First-principles data

Calculations on amorphous MoN with one added P atom (seeded in the largest open-volume sites and relaxed, site-averaged) with DFT (r2SCAN) (remark: not checked against measurements; a learned potential made the glass) yield a solution energy (against bulk P) of 0.27 eV.